| Compound | Symmetry | Case | Method | Surface energy γ [J m⁻²] |
|---|---|---|---|---|
| intermetallic Ni3Ga2Al | P-3m1 | (11-20) surface plane, NSP calculation | DFT (r2SCAN) | 1.41 |
| cesium aluminum sulfide (CsAlS2) | C2/c | (110) surface plane | DFT (r2SCAN) | 0.14 |
| Ra4CuAsS3 | P63/mmc | (11-20) surface | DFT (r2SCAN) | 0.63 |
| yttrium bismuth oxide (Y3BiO3) | C2/m | (31-2) surface plane | DFT (PBEsol) | 0.76 |
| Be2GeSiN4 | Pc | (210) surface plane | DFT (r2SCAN) | 2.28 |
| Co8AgLi7C32O32 | R3m | (01-12) surface plane, NSP calculation | DFT (r2SCAN) | 0.17 |
| LuIr2B2 | I4/mmm | (103) surface | DFT (PBEsol) | 2.12 |
| PrNiSb | F-43m | (310) surface, no spin | r²SCAN+rVV10 | 1.39 |